First-principles data

TASK gives C interstitial near the interface of SiO2 on both c-plane faces of 4H-SiC (model no. 3) (d = 0.6 Å into a-SiO2 from interface 2, 4H-SiC C face (000-1) against SiO2, charge +2 bonded to 1 C + 1 O, charge -2 bonded to 1 C + 1 H + 1 O + 1 Si) (remark: one site in one model; a metastable level in HSE06; includes a wider rearrangement of the stack; the same calculation in HSE06 missed its lab check) an ε(+2/+1) − E_VBM, 4H-SiC of 0.89 eV and an ε(+1/0) − E_VBM, 4H-SiC of 0.20 eV.